Within PET-OMat-S (machine-learned potential), TaHf2S2Se4 (P3m1, trigonal) (remark: doubtful: it includes the strain energy of another functional's geometry) is found to have a formation enthalpy of -1.20 eV atom⁻¹.

Within PET-OMat-S (machine-learned potential), intermetallic Ir2NiGa (P4/mmm, tetragonal) is found to have a formation enthalpy of -0.16 eV atom⁻¹.

intermetallic Au2Zn (Cmc21, orthorhombic) was studied in rVV10, where its formation enthalpy equals -0.13 eV atom⁻¹.

intermetallic ZrPdIn (Cmcm, orthorhombic) was studied in r2SCAN+D3(BJ)-ATM, where its formation enthalpy equals -0.63 eV atom⁻¹.